A C atom (in CO; bonded to O, and to Co of the surface) of reacted COS (split into CO (on Co) and S (on Co and Si)) on uncovered (111) face of CoSi2 with a terminal silicon–cobalt–silicon trilayer (coverage = 0.91/nm2) was studied in RPBE ΔSCF on r2SCAN+rVV10 geometries (remark: its lab check passed, but had no case like this; other products may be lower), where its core-level C 1s binding energy (from the Fermi level, calibrated to one measured line) equals 285.86 eV.